Simulation summary

Formula; Space group; System; Functional; Computed band gap [eV]
KHI2; I4/mcm; -; PBEsol0; 5.37
GdCo₂B₂; -; (101)-oriented film, thickness of about 10 Å, with substitution of the outermost Co by Ir; DFT (r2SCAN); 0.00
SrBa2PbTe4; P2/m; -; DFT (PBEsol); 1.70
Pd₆Cu₆InSn₂; C2/m; -; DFT (r2SCAN); 0.00